Calculated properties

- Mg2CoH4 (Fd-3m): DFT (r2SCAN) mean atomic volume 9.1 Å3/atom
- BaNd₃CuTe₄ (#160): DFT (r2SCAN) ratio of the two largest principal plasma energies (smaller/larger) 0.98, solar absorptance of a flat surface 64 %, T_vis (daylight, 10 nm thick film) 55 %, Q_LSP (−ε′/ε″) at 633 nm 0.00, reflectance at 633 nm 27 %, variation of reflectance R with polarisation at 633 nm 6 points
- In₅Ga₃Te₂₀ (#82): an independent-particle absorption spectrum (r2SCAN+rVV10, shifted to HSE06's gap) photon energy at α = 1 × 10⁴ cm⁻¹ 1.59 eV, static birefringence Δn (IPA) 0.722, spread of the absorption onset energy E_onset between polarisations 0.36 eV, zero-frequency IPA refractive index n(0) 3.60, high-frequency dielectric constant ε∞ in the independent-particle approximation 12.93, theoretical maximum solar cell efficiency for a film 50 nm thick 17.8 %
- Tb₂MnVO₈ (#119): DFT (r2SCAN) (remark: 4f moments left out; the magnetic order is undecided) net magnetization 0.17 μB per atom